At the HSE06+D3 level, C$_{7}$H$_{7}$IO$_{4}$ [P$\bar{1}$, triclinic] shows a calculated band gap of 3.47 eV.
At the r2SCAN meta-GGA level, N$_{2}$O$_{7}$Si [P6$_{3}$/m, hexagonal] shows a volume of 9.7 Å3/atom.
According to WC, Al$_{4}$CuNi [C2/m, monoclinic] has a density of states within about 0.2 eV of the Fermi energy of 0.412 states/eV per atom.
According to DFT-LDA, O$_{4}$ScW [Cmmm, orthorhombic] has a calculated band gap of 0.00 eV.
At the r2SCAN meta-GGA level, ordered Rb$_{0.5}$Li$_{0.5}$HBrCl [C2, monoclinic] shows an electron band mass of 0.44 m_0.
At the HSE06 hybrid DFT level, Cd$_{2}$SbZr [I$\bar{4}$m2, tetragonal] shows a density of states within about 0.2 eV of the Fermi energy of 0.369 states/eV per atom and a mean Fermi speed of 5.379 10⁵ m/s.
According to r2SCAN+rVV10, CSe2 [Pa-3] has a mass density of 5.467 g/cm³, a nearest-neighbor distance averaged over all atoms of 2.406 Å, a cell parameter a of 5.911 Å and a minimum nearest-neighbour distance for C of 2.468 Å.
At the HSE06 hybrid DFT level, BaKMo$_{6}$Te$_{6}$ [P$\bar{6}$, hexagonal] shows a calculated band gap of 0.00 eV.
At the MS-B86bl level, mu-Fe$_{7}$Nb$_{6}$ shows a density of states within about 0.4 eV of the Fermi energy of 1.014 states/eV per atom, a DOS spin polarization near E$_{F}$ of -4.30 % and a largest atomic spin magnetic moment of 1.998 μB.
According to HSE06 hybrid DFT, V5Ge [Cmmm] has a calculated band gap of 0.00 eV.
According to HSE06 hybrid DFT, KNbO$_{3}$ [Pm$\bar{3}$m, cubic] (uniaxial ε_[001] = +1%, ε$_{⊥}$ = 0) has a calculated band gap of 2.81 eV.
At the HISS level, N$_{2}$STi$_{2}$ [Cmc2$_{1}$, orthorhombic] (uniaxial ε_[001] = +2%, ε$_{⊥}$ = 0) shows a calculated smallest valence-to-conduction band gap at the same k-point of 2.549 eV.
At the r2SCAN meta-GGA level, CaLaPd2As2 [P-3m1] shows a cell parameter a of 4.313 Å, a unit-cell parameter c of 8.166 Å, a mass density of 6.838 g/cm³, a nearest-neighbor distance averaged over all atoms of 2.725 Å, a min. Ca–1NN distance of 3.174 Å and a maximum distance from Ca to its first-shell neighbors of 3.229 Å.
At the PET-OMAD-S (machine-learned potential) level, HfNb2Pd15Si3 [Cmmm] (+1.6% uniaxial strain along [010], other dimensions held) shows an elastic strain energy of 3.458 meV/atom and an axial stress under uniaxial loading (tensile positive) of 4.471 GPa.
According to r2SCAN+SOC, ordered Hf$_{0.25}$Ti$_{0.75}$O$_{2}$ [P422, tetragonal] (in the HfZr$_{3}$O$_{8}$ lattice) has a calculated smallest valence-to-conduction band gap at the same k-point of 2.047 eV.
At the GW (G0W0@r2SCAN) level, BaLiSe$_{3}$Y [Cmcm, orthorhombic] shows a calculated band gap of 2.78 eV.
At the DFT (PBEsol) level, Al$_{3}$As$_{2}$B$_{4}$Sb$_{5}$ [Imm2, orthorhombic] shows a volume of 20.8 Å3/atom.
At the optB88-vdW level, HfNiSi$_{2}$V$_{2}$ [R$\bar{3}$m, rhombohedral] (in the TiV$_{2}$NiSi$_{2}$ lattice) shows a calculated band gap of 0.00 eV.
According to r2SCAN+D3(BJ), Cl$_{6}$Cu$_{2}$Mo [R3, rhombohedral] has a volume of 21.7 Å3/atom.
At the vdW-DF-cx level, BaBi$_{2}$Co [Cmcm, orthorhombic] (without spin polarization) shows a density of states within about 0.4 eV of the Fermi energy of 0.869 states/eV per atom.
According to r2SCAN meta-GGA, AgCo$_{8}$NiPt$_{2}$ [P2/m, monoclinic] (uniaxial strain ε = +1% along [010]) has a density of states within about 0.4 eV of the Fermi energy of 0.735 states/eV per atom, a DOS spin polarization near E$_{F}$ of -64.79 %, a largest atomic spin magnetic moment of 2.120 μB, an elastic strain energy of 0.272 meV/atom and an axial stress under uniaxial loading (tensile positive) of 0.691 GPa.
At the PET-OMat-S (machine-learned potential) level, Co$_{4}$CuTa [F$\bar{4}$3m, cubic] ((001) in-plane biaxial strain of +1.5%) shows an elastic strain energy of 4.333 meV/atom and an average in-plane stress (σ$_{xx}$ + σ$_{yy}$)/2 (tensile > 0) of 3.784 GPa.
At the rVV10+SOC level, CePtSi [I4$_{1}$md, tetragonal] (pressurized to 1.5 GPa) shows a density of states within about 0.2 eV of the Fermi energy of 2.141 states/eV per atom.
According to HSE06 hybrid DFT, Ga4AlN2As3 [R3m] has a calculated band gap of 0.00 eV.